Calculated properties

- Cu3SbTe4 (Fmm2, No. 42), I-42m ordering: v2-sregTM average DOS within approximately ±0.4 eV of the Fermi level 0.379 states/eV per atom
- NbMo3Se6Te2 (P3m1, No. 156), pressure: 4 GPa: HSE06+D3(BJ) average DOS within approximately ±0.4 eV of the Fermi level 0.218 states/eV per atom
- TaNb2MoS8 (P-6m2, No. 187), +4.5% uniaxial deformation along [1-100]: vdW-DF-cx average DOS within approximately ±0.4 eV of the Fermi level 0.538 states/eV per atom
- Ga2SbAs (P-6m2, No. 187), cell parameters taken from Al2SbAs: DFT-PBEsol average DOS within approximately ±0.4 eV of the Fermi level 0.416 states/eV per atom
- Fe6InGa3Al2 (Cm, No. 8): PBEsol+SOC average DOS within approximately ±0.4 eV of the Fermi level 1.043 states/eV per atom, maximum site-projected spin moment 1.793 Bohr magnetons, magnitude of the largest atomic orbital magnetic moment 0.063 Bohr magnetons
- Y4Au4SiGe3 (Cm), +2.4% biaxial strain in the (010) plane, other dimensions held: optB88-vdW average DOS within approximately ±0.4 eV of the Fermi level 0.433 states/eV per atom
- Sn2Ta2S5Se3 (P3m1, No. 156), pressure: 3 GPa: r2SCAN+D3(BJ) average DOS within approximately ±0.4 eV of the Fermi level 0.289 states/eV per atom
- ZrTiIr4Cu2 (P4/mmm), -1% biaxial strain in the (100) plane: DFT-PBEsol average DOS within approximately ±0.4 eV of the Fermi level 0.710 states/eV per atom, strain-induced change in total energy 3.448 meV per atom, direction-averaged in-plane stress σ_ip (positive for tension) -3.646 GPa
- ZrTiCo2 (P4/mmm, No. 123), P4/mmm-type order, 33% pairs of dissimilar atoms: DFT-PBEsol average DOS within approximately ±0.4 eV of the Fermi level 1.036 states/eV per atom, ΔE relative to the Fm-3m configuration -32.87 meV per atom
- Nb10Si6C (P-31m, No. 162): vdW-DF3-opt1 average DOS within approximately ±0.4 eV of the Fermi level 0.485 states/eV per atom
- Nb6Re7 (R-3m, No. 166): DFT-HSE06 average DOS within approximately ±0.4 eV of the Fermi level 0.725 states/eV per atom
- Al2W2O7 (C2/m, No. 12): LDA+SOC average DOS within approximately ±0.4 eV of the Fermi level 0.272 states/eV per atom